Computed values

At the r²SCAN level, LiMnH3 in Pmmn, #59 shows an unsigned quadrupole coupling constant (QCC) of Mn of 21.6 MHz and a frequency of the uppermost Mn NQR line of 6.07 MHz.

At the r²SCAN+rVV10 level, C18H20N2O6S2 in C2, #5 shows an unsigned quadrupole coupling constant (QCC) of S of 51.1 MHz and a frequency of the uppermost S NQR line of 26.9 MHz.

According to r²SCAN, LaAg2Al4Si in P4/nmm has an unsigned quadrupole coupling constant (QCC) of Al of 4.61 MHz, a frequency of the uppermost Al NQR line of 1.25 MHz, a main component Vzz of the EFG tensor at Si of -1.34 ×10²¹ V/m² and an asymmetry parameter of the electric field gradient at Si of 0.00.

According to r²SCAN+rVV10, BaIrGa in P4/nmm, #129 has an unsigned quadrupole coupling constant (QCC) of Ga of 3.13 MHz and a frequency of the uppermost Ga NQR line of 1.57 MHz.

According to r²SCAN, NaZnRhF6 in P-31c, #163 has an unsigned quadrupole coupling constant (QCC) of Zn of 6.52 MHz, a frequency of the uppermost Zn NQR line of 1.96 MHz, a main component Vzz of the EFG tensor at Rh of -2.59 ×10²¹ V/m², an asymmetry parameter of the electric field gradient at Rh of 0.00, a main component Vzz of the EFG tensor at F of 12.6 ×10²¹ V/m² and an asymmetry parameter of the electric field gradient at F of 0.75.

At the r²SCAN level, Hf4CuInN2 in P-6m2, #187 shows an unsigned quadrupole coupling constant (QCC) of In of 409 MHz, a frequency of the uppermost In NQR line of 68.1 MHz, a main component Vzz of the EFG tensor at N of -0.40 ×10²¹ V/m², an asymmetry parameter of the electric field gradient at N of 0.00, an unsigned quadrupole coupling constant (QCC) of N of 0.198 MHz and a frequency of the uppermost N NQR line of 0.148 MHz.

At the r²SCAN+rVV10 level, K2CuVSe4 in Fddd, #70 shows an unsigned quadrupole coupling constant (QCC) of Cu of 6.56 MHz, a frequency of the uppermost Cu NQR line of 3.42 MHz, a main component Vzz of the EFG tensor at V of 1.09 ×10²¹ V/m², an asymmetry parameter of the electric field gradient at V of 0.30, an unsigned quadrupole coupling constant (QCC) of V of 1.37 MHz and a frequency of the uppermost V NQR line of 0.291 MHz.

According to r²SCAN, Ti6Ta2Mo in P-3, #147 has an unsigned quadrupole coupling constant (QCC) of Ta of 916 MHz, a frequency of the uppermost Ta NQR line of 196 MHz, a main component Vzz of the EFG tensor at Mo of -3.78 ×10²¹ V/m², an asymmetry parameter of the electric field gradient at Mo of 0.00, an unsigned quadrupole coupling constant (QCC) of Mo of 2.01 MHz and a frequency of the uppermost Mo NQR line of 0.604 MHz.

At the r²SCAN+rVV10 level, GaSAt in P21/c, #14 shows an unsigned quadrupole coupling constant (QCC) of S of 14.7 MHz, a frequency of the uppermost S NQR line of 7.46 MHz, a main component Vzz of the EFG tensor at At of 157 ×10²¹ V/m² and an asymmetry parameter of the electric field gradient at At of 0.12.

At the r²SCAN level, La2Pt3ZnP4 in P-4m2, #115 shows an unsigned quadrupole coupling constant (QCC) of Zn of 7.59 MHz and a frequency of the uppermost Zn NQR line of 2.28 MHz.

According to r²SCAN, Rh5Ga2As in Pbam has an unsigned quadrupole coupling constant (QCC) of As of 75.3 MHz and a frequency of the uppermost As NQR line of 37.6 MHz.

According to r²SCAN, Rb2Ca(SeO3)2 in R-3m, #166 has an unsigned quadrupole coupling constant (QCC) of O of 8.35 MHz and a frequency of the uppermost O NQR line of 2.50 MHz.